Calculations on thermal ALD of CuAl on Al/Cu-terminated η2-CuAl(001) (axes b < c < a) from [CuI]3, then Al(CH3)3 (doses: 10 Pa for 2 s then 100 Pa for 10 s, with 5 s purges) with a mean-field microkinetic model on rev-vdW-DF2 (worse than guessing on published processes) (remark: this model missed its lab check; growth may be false or begin too cold, as the functionals may put it too far downhill; growth from the precursor alone may be false; saturation is unsure, as dense layers rebuild the surface; by-products leave only because the model's crowding weakens their binding; unlimited, CVD-like growth from an endless supply of gas, off the film's composition, with solid C favoured; not yet steady) yield a net Al growth per cycle (200 °C) of 0.00 atoms/nm² and a net Cu growth per cycle (200 °C) of 160 atoms/nm².